{"compound": "Ba2PdCuP2 (barium palladium copper phosphide)", "space_group": "P-6m2", "system": "neutral Ba vacancy, 24-atom supercell", "method": "r2SCAN meta-GGA", "remark": "doubtful", "density of states within about 0.4 eV of the Fermi level [states/eV per atom]": 0.503}
{"compound": "TaW5Mo3 intermetallic", "space_group": "P-1", "system": "substitutional Nb on the Ta site, substitution level 1/4", "method": "HSE06 hybrid DFT", "density of states within about 0.4 eV of the Fermi level [states/eV per atom]": 0.341}
{"compound": "CoI3 (cobalt iodide)", "space_group": "R-3", "system": "freestanding sheet, layer count 2", "method": "r²SCAN+rVV10", "ionization potential [eV]": 5.74}
{"compound": "Zn2WO4 (zinc tungsten oxide)", "space_group": "C2/c", "system": "(001) face, 10.8 Å thin film", "method": "SOGGA", "remark": "doubtful: the cells may differ in a second way, such as a distortion that only some of them made, so their differences needn't come from the stated change", "ionization potential [eV]": 5.07}